DFT results

With r2SCAN+rVV10, we obtain for YCu₅ (0001) [P6/mmm] deposited on Hf (0001) [P6₃/mmc] a work of interfacial separation of 3.74 J/m^2, a minimum atom–atom distance between film and substrate of 2.54 Å and a contact potential of 0.00561 eV.

Calculations on SrSn (001) [Cmcm] deposited on Ti₃AlN (111) [Pm3̄m], lattice match 3 with r2SCAN+rVV10 yield a work of interfacial separation of 1.87 J/m^2, a minimum atom–atom distance between film and substrate of 2.72 Å and a contact potential of -1.26 eV.

With r2SCAN+rVV10, we obtain for Ti₆O (101̄0) [P3̄1c] deposited on PtAl (100) [P2₁3] a work of interfacial separation of 3.84 J/m^2, a minimum atom–atom distance between film and substrate of 2.57 Å and a contact potential of -1.28 eV.

With r2SCAN+rVV10, we obtain for LaCuOS (001) [P4/nmm] deposited on ZnTe (100) [F4̄3m] a work of interfacial separation of 1.00 J/m^2, a minimum atom–atom distance between film and substrate of 2.31 Å and an interface dipole Δ of -0.373 eV.

With r2SCAN+rVV10, we obtain for Ni₃P (110) [I4̄] deposited on Ag₂BaS₂ (101̄1) [P3̄m1], lattice match 2 (remark: this method failed a lab check: work of separation) a work of interfacial separation of 1.03 J/m^2.

Calculations on Hf₅Si₃ (101̄0) [P6₃/mcm] deposited on CuS (0001) [P6₃/mmc], lattice match 2 with r2SCAN+rVV10 yield a work of interfacial separation of 4.16 J/m^2, a minimum atom–atom distance between film and substrate of 2.30 Å and a contact potential of -0.0865 eV.

Calculations on P42/mnm CrO2(100) on P-6m2 WC(10-10) with r2SCAN+rVV10 yield a work of interfacial separation of 1.38 J/m^2, a minimum atom–atom distance between film and substrate of 2.09 Å and a contact potential of 1.04 eV.

With r2SCAN+rVV10, we obtain for R-3m SrCN2(01-12) on I-42d CuInS2(101), fit 3 a work of interfacial separation of 0.596 J/m^2, a minimum atom–atom distance between film and substrate of 2.19 Å and an interface dipole Δ of -1.08 eV.

With r2SCAN+rVV10, we obtain for PbS (110) [Fm3̄m] deposited on Ca₂SiO₄ (100) [Pnma] a work of interfacial separation of 0.684 J/m^2, a minimum atom–atom distance between film and substrate of 2.36 Å and an interface dipole Δ of 2.27 eV.

Calculations on PrN (100) [Fm3̄m] deposited on TiO₂ (100) [P4₂/mnm] with r2SCAN+rVV10 yield a work of interfacial separation of 0.810 J/m^2, a minimum atom–atom distance between film and substrate of 2.57 Å and an interface dipole Δ of -2.25 eV.

Calculations on Fm-3m PaN(111) on P6/mmm TaB2(0001) with r2SCAN+rVV10 yield a work of interfacial separation of 4.74 J/m^2, a minimum atom–atom distance between film and substrate of 2.45 Å and a contact potential of -3.01 eV.

Calculations on Fe (100) [Im3̄m] deposited on NbPd₃ (001) [I4/mmm] with r2SCAN+rVV10 yield a work of interfacial separation of 5.18 J/m^2, a minimum atom–atom distance between film and substrate of 2.63 Å and a contact potential of -0.816 eV.

Calculations on bilayer VNi2Te2 with r2SCAN+rVV10 (remark: this method failed a lab check: work of separation) yield an interlayer separation energy of 0.394 J/m^2.

Calculations on GaSb (110) [F4̄3m] deposited on CdS (110) [F4̄3m] with r2SCAN+rVV10 yield a work of interfacial separation of 1.21 J/m^2, a minimum atom–atom distance between film and substrate of 2.35 Å and an interface dipole Δ of -0.208 eV.

With r2SCAN+rVV10, we obtain for Mo (111) [Im3̄m] deposited on YB₆ (111) [Pm3̄m] a work of interfacial separation of 3.24 J/m^2, a minimum atom–atom distance between film and substrate of 2.07 Å and a contact potential of -0.207 eV.

Calculations on Gd₂O₃ (110) [Ia3̄] deposited on Ba₂BiSbO₆ (101̄4) [R3̄] with r2SCAN+rVV10 yield a work of interfacial separation of 1.09 J/m^2, a minimum atom–atom distance between film and substrate of 2.06 Å and an interface dipole Δ of -1.20 eV.